Calculated properties

At the RPBE//r2SCAN+rVV10 level, the etch step (*N)2(*NH)Si(NH2) + HCl(g) → (*N)(*NH)SiCl(NH2) + *NH (HCl breaking the Si-N back bond (to *N)) on β-Si<sub>3</sub>N<sub>4</sub>(0001) with 6.0 × 10^14 cm⁻² NH<sub>2</sub> and 6.0 × 10^14 cm⁻² NH (surface unit cell of 1.50 nm²) (remark: not checked against measurements) shows a reaction energy (from the separated reactants to the product) of 0.95 eV. According to ωB97M-V/C-PCM//B3LYP-D4, the aqueous reaction Si(NH<sub>2</sub>)<sub>2</sub>F-NHSiH<sub>3</sub> + F⁻ (Si–N cleavage, SiN_x cluster model) (associative pathway, 2 additional explicit waters, etchant concentration 1 mol/L) (remark: this method missed its lab check) has a Gibbs energy of the reactant complex relative to the separated reactants (25 °C) of 28.2 kJ/mol, a Gibbs energy of the first transition state relative to the separated reactants (Si-O forms and H transfer, 25 °C) of 62.6 kJ/mol, a Gibbs energy of the first intermediate relative to the separated reactants (adduct, 25 °C) of 30.8 kJ/mol, a Gibbs energy of the second transition state relative to the separated reactants (2 H transfers, 25 °C) of 44.3 kJ/mol, a Gibbs energy of the second intermediate relative to the separated reactants (adduct, 25 °C) of -7.4 kJ/mol and a Gibbs energy of the third transition state relative to the separated reactants (Si-F forms, 25 °C) of 56.5 kJ/mol. According to PBEsol, a single Cu adatom at an A step (with a square microfacet), with Co in every second site of its edge, of Cu(111) (remark: the same calculation in r2SCAN+rVV10 missed its lab check on metal adatoms; the added element's arrangement is assumed) has an adsorption energy at the step's foot, from the free atom (negative if bound) of -3.870 eV. At the HSE06 level, a Ta<sub>Si</sub> center in zinc-blende SiGe (atomically ordered alloy, global-minimum geometry for each charge state q) (remark: not checked against measurements) shows a change in formation energy at a hydrostatic volume change of -1.5% (charge +1, Fermi level at the valence band top) of -29 meV, a change in formation energy at -2% biaxial strain in the (001) plane in the most favourable orientation (charge +1, Fermi level at the valence band top) of -164 meV, a change in formation energy at -1% strain under uniaxial stress along [110] in the most favourable orientation (charge +1, Fermi level at the valence band top) of -30 meV and a change in formation energy at +1% strain under uniaxial stress along [110] in the most favourable orientation (charge +1, Fermi level at the valence band top) of -29 meV. At the rev-vdW-DF2//r2SCAN+rVV10 level, the reaction Ru(EtCp)(dmpd) → Ru(EtCp)* + dmpd* (Ru(EtCp)(dmpd) = (2,4-dimethylpentadienyl)(ethylcyclopentadienyl)ruthenium) on bare molybdenum(110) (1.12 nm² surface unit cell) (remark: r2SCAN+rVV10 missed its lab check on barriers; a higher saddle may lie on the way) shows a transition-state energy (relative to the separated reactants) of -2.69 eV and a largest barrier from a minimum on the path itself of 0.89 eV. According to HSE06 on r2SCAN geometries, an In atom (with a share of the trapped electrons; neighbours O at 2.06, 2.07, 2.17, 2.26 and 2.27 Å; nearest metal In at 3.02 Å; 4.7 Å from the defect) at an O vacancy holding one H (charge -1; as H on metal; the missing O was bonded to 2 In, 1 Ga and 1 Zn; nearest metals Zn at 1.9 Å, Ga at 2.0 Å, In at 2.1 Å, In at 2.4 Å and Ga at 3.4 Å) in amorphous In-Ga-Zn oxide (In:Ga:Zn = 3:1:2) (remark: such values missed their lab check, which had only other elements; a learned potential made the glass; it may ionize in a larger cell; metals trap two of the electrons, and in HSE06 such forms are almost never as stable as charge +1) has a quadrupole coupling C_Q of ¹¹⁵In of -201 MHz and a field-gradient asymmetry η of 0.53. According to r2SCAN, polar orthorhombic (Pca21) HfO<sub>2</sub> with La on 6.25% of the cation sites and compensating vacancies on 1.56% of the O sites (film orientation (111), biaxial strain 0%, alloy model: one Hf<sub>30</sub>La<sub>2</sub>O<sub>63</sub> SQS, domain state: single, tensor axes: 1 = long axis, 3 = P direction from the fluorite reference) (remark: not checked against measurements) has a piezoelectric constant d33,f of a clamped film (along its normal) of -3.51 pm/V. According to PBEsol on r2SCAN+rVV10 geometries, Be-doped rock-salt MgO (8 Be replacing Mg in 16 formula units) (most favorable arrangement found, cell and ions relaxed, space group P1, referred to pseudo-cubic axes a ≤ b ≤ c) (remark: not checked against measurements; the rock-salt cell is probably only metastable; the rock-salt cell is far from its ideal form) has a mean Born effective charge of O along a of -1.83 e, a mean Born effective charge of O along b of -1.87 e and a mean Born effective charge of O along c of -1.88 e. At the HISS level, interstitial O in amorphous In-Ga oxide (In:Ga = 3:1) (at a site where it rests at charge 0 as a peroxide ion, with O bonded to Ga at 1.90 Å, In at 2.24 Å, In at 2.45 Å, and O bonded to In at 2.18 Å, In at 2.28 Å) (remark: a learned potential made the glass; not checked against measurements, and a related check on crystals missed; one site in one model) shows a transition level below conduction band (0/-2) of 0.91 eV and a transition level above valence band (0/-2) of 2.29 eV. According to transition-state theory on optB88-vdW//r2SCAN+rVV10, tetrakis(dimethylamido)hafnium adsorbed on a full inhibitor layer of (dimethylamino)trimethylsilane (bound by SiMe3(NMe2) + H* → SiC3H9* + C2H7N; 3.9 per nm²), less one molecule per cell, on amorphous Ta<sub>2</sub>O<sub>5</sub> with 4.7 OH/nm² (1.27 nm² surface unit cell) (remark: not checked against measurements; one patch of a glass that a learned potential made; the slab has a lower form; with estimated vibrations) has a log10 of the rate constant of molecular desorption in s⁻¹ (150 °C) of 10.0, a log10 of the rate constant of molecular desorption in s⁻¹ (250 °C) of 11.7 and a log10 of the rate constant of molecular desorption in s⁻¹ (350 °C) of 12.9. At the B3LYP-D4/C-PCM level, the second transition state in the aqueous cleavage of the Si-O bond of Si(OH)3-OSiH3 (a cluster model of SiO2) by HF with H3PO4 (3 further explicit waters, etchant at 1 mol/L, its parts already together, associative path; at this point: H transfer) shows a Si-O distance (bond to the leaving group) of 1.830 Å and a magnitude of the imaginary frequency of 594 cm-1. At the rev-vdW-DF2 level, the As_Rh defect 3.7 Å below the Rh(100) surface shows a height of As above the clean surface's top atoms of -3.73 Å, a displacement of As from the lattice site of 0.00 Å, a distance from As to the nearest Rh of 2.70 Å, a Bader charge of As of 0.17 e and a largest displacement of a host atom of 0.03 Å.